At the HSE06-D3(BJ)//r2SCAN+rVV10 level, the ligand transfer F* + SiF2Cl2 → Cl* + SiF3Cl, which hands Cl to a top Si atom (originally bonded to 3 O and 1 F) on F-covered α-cristobalite SiO2(101), 4.9 F per nm² (surface unit cell of 1.63 nm²) (remark: not checked against measurements) shows an energy of adsorption before the reaction step (negative if bound) of -0.39 eV, a ΔE (separated reactants → separated products) of -0.06 eV, a reaction energy before product desorption, relative to the separated reactants of -0.28 eV and a desorption energy of the volatile product of 0.22 eV.
According to RPBE//r2SCAN+rVV10, the etch step Cl2(g) → Cl (on a further Ge) + Cl (on the site's neighbour Ge), with the surface's Ge-Ge and Ge-Ge parted, and Ge-H formed (the first reaction of Cl2 near the Ge-Ge back bond of (*Ge)3GeH) on Ge(111) with a monolayer of H (one on each outermost Ge atom) (1.25 nm² supercell) (remark: not checked against measurements) has an energy change on adsorption of the intact reactant (negative if bound) of 0.13 eV and a product energy relative to the separated reactants of -0.59 eV.
At the RPBE//r2SCAN+rVV10 level, the reaction Si-H* + BEt3 → Si-BEt2* + C2H6 (ligand exchange on a hydrogen-ended surface) on Si(100)-(2×1), with one H on each dimer atom (1.18 nm² cell) (remark: not checked against measurements) shows an energy change on reactant adsorption (adsorbed minus separated) of 0.41 eV, a reaction energy with reactants and products at infinite separation of 0.08 eV, an energy of the separated products relative to the separated reactants for the best site identified of 0.12 eV, a ΔE (separated reactants → adsorbed products, before desorption) of 0.23 eV and an E_des of the gas-phase product of -0.15 eV.